Computed values

At the r2SCAN+rVV10 level, the etch step (*O)SiF3 + HF(g) + MeOH(g) → *OH + CH3OH(g) + SiF4(g) (HF breaking the last Si-O back bond, with MeOH as the proton's relay; once the site has reacted with 2 HF) on amorphous SiO$_2$ slab terminated with OH at an areal density of 4.1 nm⁻² (at the Si atom initially coordinated to three F at 1.56, 1.57 and 1.57 Å and one O at 1.60 Å, breaking the 1.60 Å bond, 1.45 nm² supercell) (remark: one patch of a glass that a learned potential made; one site of one small amorphous model; the surface is metastable, as it has a lower form) shows a length of the new O-H bond in the product of 0.96 Å.